DFT results

Hf5In3 (Cmmm), neutral Hf vacancy (site 1 of 3), 32-atom cell by r²SCAN → mean radial displacement of the defect's first coordination shell (positive outward) -0.017 angstrom, maximum displacement of a host atom from its unrelaxed position 0.048 angstrom
(101)-oriented ScHfAg4 surface (P4/mmm), 13.0 Å film by LDA → work function φ 4.7 eV
(10-11)-oriented KBS2 surface (R-3c), 10.7 Å film by PBEsol+D3(BJ) → ionisation energy 4.9 eV
(110)-oriented Fe4NiAl5 surface (P4/mmm), 6.1 Å film by PBEsol (remark: doubtful) → electron spin polarization in an energy window around EF -55.21 %
U4Co3PtSn2 (Amm2) by r2SCAN+SOC (remark: doubtful) → density of states within about 0.4 eV of the Fermi energy 1.356 states/eV per atom, largest on-site spin moment 1.629 μB, maximum absolute site-resolved orbital moment m_orb 0.969 μB
(001)-oriented Sc6Ag5Sn surface (Immm), 21.7 Å film by r²SCAN → work function φ 3.7 eV
Os4Si3Ge (R3) by HSEsol → photon energy at which the absorption coefficient reaches 10 μm⁻¹ 1.540 eV, spectral reflectance at 589 nm 43.62 %, real part of the complex refractive index at 589 nm 4.686, extinction coefficient κ (λ = 589 nm) 0.958, real part of the complex refractive index at 193 nm 3.429, extinction coefficient κ (λ = 193 nm) 1.952
Cu5In (Cmmm) by OFR2 → density of states within about 0.4 eV of the Fermi energy 0.311 states/eV per atom
CdN6 (C2) by PET-OMAD-S (machine-learned potential) → average volume per atom 15 A^3/atom
ZrPtZn2 (F-43m), Ag substituting for Zn (next to 4 Pt and 4 Zn), 1 in 16 by BEEF-vdW (remark: doubtful: it includes the strain energy of another functional's geometry) → substitutional energy 0.7 eV
Y2Rh3Cu (R-3m) by HSE06 → C33 234.3 GPa, C44 32.14 GPa, VRH Poisson's ratio 0.361
InAlS2 (I4/mcm), neutral missing S atom, 32-atom cell by r²SCAN → mean radial displacement of the defect's first coordination shell (positive outward) -0.224 angstrom, maximum displacement of a host atom from its unrelaxed position 0.228 angstrom
BiSb3SeTe5 (Cm), nanosheet, 1 layer by r2SCAN+D3(BJ) (remark: doubtful) → harmonic average of the effective mass of holes over crystal directions 0.255 mₑ
Pb2CdSe3 (P-3m1) by PET-OMat-S (machine-learned potential) (remark: without LO-TO splitting) → maximum zone-center phonon frequency (no LO-TO splitting) 148 1/cm
Pt5Ni3Cu8 (C2/m) by r²SCAN → a-axis length 8.584 angstrom, b-axis lattice constant 2.677 angstrom, cell parameter along the c axis 17.95 angstrom
Au4AgCu2 (Pbam) by r²SCAN → a-axis length 5.357 angstrom, b-axis lattice constant 10.34 angstrom, cell parameter along the c axis 4.196 angstrom